First-principles data

- HF on CsCl-structured RuSi(110), mixed Ru/Si termination: r²SCAN+rVV10//rev-vdW-DF2 (remark: the same calculation in rev-vdW-DF2 missed its lab check on binding energies) harmonic free energy of adsorption at 10 Pa (200 °C) 0.68 eV, harmonic free energy of adsorption at 10 Pa (300 °C) 0.85 eV, harmonic free energy of adsorption at 10 Pa (400 °C) 1.03 eV
- Al(EtCp)(CH3)2 adsorbed on Al/Co-terminated CoAl(110): optB88-vdW//rev-vdW-DF2 (remark: the same calculation in rev-vdW-DF2 missed its lab check on binding energies; some starts fell apart, so it may be short-lived) harmonic free energy of adsorption at 10 Pa (200 °C) -0.77 eV, harmonic free energy of adsorption at 10 Pa (300 °C) -0.42 eV, harmonic free energy of adsorption at 10 Pa (400 °C) -0.07 eV
- BCl3/Ir(111) adsorption system: optB88-vdW//rev-vdW-DF2 (remark: the same calculation in rev-vdW-DF2 missed its lab check on binding energies) harmonic free energy of adsorption at 10 Pa (200 °C) 0.03 eV, harmonic free energy of adsorption at 10 Pa (300 °C) 0.28 eV, harmonic free energy of adsorption at 10 Pa (400 °C) 0.53 eV
- Al[CH3CH(CH2)CH3]3 adsorbate on RhAl(110) with mixed Al/Rh termination: optB88-vdW//rev-vdW-DF2 (remark: the same calculation in rev-vdW-DF2 missed its lab check on binding energies; some starts fell apart, so it may be short-lived) harmonic free energy of adsorption at 10 Pa (200 °C) -0.35 eV, harmonic free energy of adsorption at 10 Pa (300 °C) -0.04 eV, harmonic free energy of adsorption at 10 Pa (400 °C) 0.27 eV
- CH3I adsorbed on Si-terminated CoSi2(111): r²SCAN+rVV10//rev-vdW-DF2 (remark: the same calculation in rev-vdW-DF2 missed its lab check on binding energies) harmonic free energy of adsorption at 10 Pa (200 °C) 0.46 eV, harmonic free energy of adsorption at 10 Pa (300 °C) 0.68 eV, harmonic free energy of adsorption at 10 Pa (400 °C) 0.90 eV
- AlHCl2/Co(0001) adsorption system: rev-vdW-DF2 (remark: this method missed its lab check on binding energies; a bond is so stretched that an adsorbate may be little more than its pieces; some starts fell apart, so it may be short-lived) harmonic free energy of adsorption at 10 Pa (200 °C) -0.58 eV, harmonic free energy of adsorption at 10 Pa (300 °C) -0.33 eV, harmonic free energy of adsorption at 10 Pa (400 °C) -0.09 eV
- Al(hfac)(CH3)2 adsorbed on Ru(0001), hfac: hexafluoroacetylacetonate: rev-vdW-DF2 (remark: this method missed its lab check on binding energies; some starts fell apart, so it may be short-lived) harmonic free energy of adsorption at 10 Pa (200 °C) -1.13 eV, harmonic free energy of adsorption at 10 Pa (300 °C) -0.77 eV, harmonic free energy of adsorption at 10 Pa (400 °C) -0.43 eV
- MoOBr2/Mo(111) adsorption system: r²SCAN+rVV10//rev-vdW-DF2 (remark: the same calculation in rev-vdW-DF2 missed its lab check on binding energies) harmonic free energy of adsorption at 10 Pa (200 °C) -5.46 eV, harmonic free energy of adsorption at 10 Pa (300 °C) -5.15 eV, harmonic free energy of adsorption at 10 Pa (400 °C) -4.85 eV
- MoI3 adsorbed on Si-terminated t-MoSi2(112): RPBE//rev-vdW-DF2 (remark: the same calculation in rev-vdW-DF2 missed its lab check on binding energies) harmonic free energy of adsorption at 10 Pa (200 °C) -2.47 eV, harmonic free energy of adsorption at 10 Pa (300 °C) -2.16 eV, harmonic free energy of adsorption at 10 Pa (400 °C) -1.87 eV
- HN(CH3)2/Rh(111) adsorption system: r²SCAN+rVV10//rev-vdW-DF2 (remark: the same calculation in rev-vdW-DF2 missed its lab check on binding energies; the slab's lower magnetic state isn't used) harmonic free energy of adsorption at 10 Pa (200 °C) -0.31 eV, harmonic free energy of adsorption at 10 Pa (300 °C) -0.05 eV, harmonic free energy of adsorption at 10 Pa (400 °C) 0.20 eV
- HCN on a NiSi(010) surface terminated by both Ni and Si atoms (indexed with b < a < c): rev-vdW-DF2 (remark: this method missed its lab check on binding energies) harmonic free energy of adsorption at 10 Pa (200 °C) -0.52 eV, harmonic free energy of adsorption at 10 Pa (300 °C) -0.27 eV, harmonic free energy of adsorption at 10 Pa (400 °C) -0.02 eV
- SiCl(CH3)3/W(110) adsorption system: rev-vdW-DF2 (remark: this method missed its lab check on binding energies) harmonic free energy of adsorption at 10 Pa (200 °C) 0.51 eV, harmonic free energy of adsorption at 10 Pa (300 °C) 0.75 eV, harmonic free energy of adsorption at 10 Pa (400 °C) 0.98 eV